First-principles data

Formula, Space group, Theory, Result
TbNi4B, P6/mmm, DFT (r2SCAN), absorption of a small sphere in water (400 to 700 nm) 16 μm²/μm³; absorption of a small sphere in water (700 to 1350 nm) 4.4 μm²/μm³
NdMgNi4, #216, DFT (r2SCAN), "electrons per atom (filled shells, Nd 5d) 3.0; band centre from the Fermi level (filled shells, Nd 5d) -2.59 eV; electrons per atom (filled shells, Ni 3d) 8.9; band centre from the Fermi level (filled shells, Ni 3d) -1.70 eV"
ZrTi2ZnC, #123, DFT (r2SCAN), mean Bader charge (Zr) 1.44 e; mean Bader charge (Ti) 1.26 e; mean Bader charge (Zn) -1.55 e; mean Bader charge (C) -2.42 e
La2MgFeC, #123, DFT (r2SCAN), energy of formation -0.08 eV/atom